Computed values

isolated neutral Rb–La atom pair, best candidate found for the electronic ground state / scalar-relativistic r2SCAN / energy of the second-lowest electron configuration found relative to the lowest at r = 1.1 Å: 0.19 eV / energy of the second-lowest electron configuration found relative to the lowest at r = 1.2 Å: 0.04 eV / energy of the second-lowest electron configuration found relative to the lowest at r = 1.3 Å: 0.03 eV / energy of the second-lowest electron configuration found relative to the lowest at r = 1.4 Å: 0.25 eV / energy of the second-lowest electron configuration found relative to the lowest at r = 1.5 Å: 0.15 eV / energy of the second-lowest electron configuration found relative to the lowest at r = 1.6 Å: 0.23 eV
Ir/Ir(111), single adatom at a B-type step with alternating Ir and W edge atoms / transition-state theory on PBEsol with r2SCAN+rVV10's prefactor (remark: the same calculation in r2SCAN+rVV10 missed its lab check on barriers; the added element's arrangement is assumed) / k_edge per path for hopping along the step foot (T = 25 °C): 6.4e-09 s⁻¹ / k_edge per path for hopping along the step foot (T = 100 °C): 8.4e-05 s⁻¹ / k_edge per path for hopping along the step foot (T = 250 °C): 4.2 s⁻¹ / k_edge per path for hopping along the step foot (T = 400 °C): 1700 s⁻¹
amorphous In-Ga-Zn oxide (In:Ga:Zn = 3:1:2), O atom (bonded to 3 In and 1 Zn at 2.01 to 2.23 Å), defect-free, quenched sample 4 / HSE06 on r2SCAN geometries (remark: such values missed their lab check; a learned potential made the glass) / C_Q (e²qQ/h) of ¹⁷O: -1.73 MHz
bare C54-TiSi2(001), reaction C4H7O* → C3H7* + CO* at a full inhibitor layer of butanal (bound by butanal → C4H7O* + H*; 3.8 per nm²), 1.57 nm² cell / r2SCAN+rVV10 (remark: the slab has a lower form) / interatomic C–C distance at the TS for a bond that breaks: 2.30 Å / lower bound on the magnitude of the imaginary vibrational frequency at the transition state: 353 cm⁻¹ / zero-point correction to the energy barrier (ΔZPE‡): -0.07 eV
CH3C on the Si-terminated (111) surface of NiSi2 / RPBE//rev-vdW-DF2 (remark: the same calculation in rev-vdW-DF2 missed its lab check) / ΔE_form (ref. CH4(g) and H2(g)): 3.09 eV
the gas-phase ion-pair formation e⁻ + Ga(vinyl)2 → Ga(vinyl)⁺ + C2H3⁻ + e⁻ / PBE0-D3(BJ)//ωB97X-D3(BJ) (remark: not checked against measurements) / thermodynamic threshold energy at 0 K: 9.02 eV
one Mo atom on free-standing monolayer 1H-MoTe2 with one Mo vacancy / rev-vdW-DF2 on r2SCAN+rVV10 geometries (remark: the same calculation in r2SCAN+rVV10 missed its lab check) / binding energy at the global-minimum site with respect to the free atom, positive if bound: 10.58 eV / energy of the transition state for crossing the sheet, with the free atom as zero: -3.19 eV / ΔE at the most stable site, relative to an adatom on the defect-free sheet: -9.40 eV / transition-state energy of through-layer migration, adatom on the pristine layer as reference: -2.01 eV
EtOH adsorbed on fluorinated β-Ga2O3(010), with 2.9 terminal F and 8.7 bridging F per nm², coverage 0.73 per nm², intact / RPBE-D3//r2SCAN+rVV10 (remark: not checked against measurements; the surface is metastable, as it has a lower form) / E_slab+ads − E_slab − E_ads,free: -1.47 eV
bare TiN(100), RuO4 adsorbed on a full inhibitor layer of 1,2,4-triazole (bound by triazole → C2H2N3* + ½ H2; 5.6 per nm²), less one molecule per cell,, 1.78 nm² cell / transition-state theory on optB88-vdW//r2SCAN+rVV10 (remark: not checked against measurements; with estimated vibrations) / Arrhenius desorption activation energy of the intact molecule at 250 °C: 4.79 eV / log10 of the first-order rate constant for molecular desorption in s⁻¹ at 150 °C: -39.3 / log10 of the first-order rate constant for molecular desorption in s⁻¹ at 250 °C: -28.4 / log10 of the first-order rate constant for molecular desorption in s⁻¹ at 350 °C: -21.0
beta-silicon nitride, As incorporated on the Si sublattice, overall spin moment 0 μB when the defect charge is -1, 1 μB when it is -2 / HISS (remark: it has rearranged away from the named sites; one charge is never the lowest (negative U); the carrier changes its orbital on the way; from an extrapolated curve; such barriers missed their lab check, and real ones can be far lower) / electron capture barrier Eb (classical, CCD, initial charge state q = -1): 0.09 eV
Ru(0001)/β-Si3N4(0001) CSL heterointerface containing Mo, area per solute 1.58 nm², supercell with 25:3 surface cells, rotation angle 30°, in-plane strains in Si3N4 of 2.6% and 2.6% / DFT-PBEsol (remark: not checked against measurements; an idealized interface, with no sites tried inside the Si3N4) / lowest segregation energy, referenced to a substitutional site in bulk Ru (negative values favour segregation): -0.51 eV
LiCaSn (P-6m2), r2SCAN structure / DFT-r2SCAN / mean Fermi velocity vF: 4.61 ×10⁵ m/s